Simulation summary

With r2SCAN+D3(BJ)-ATM, we obtain for La6N2O2S3Se (Cm) (remark: doubtful: it includes the strain energy of another functional's geometry) a ΔHf of -2.68 eV per atom.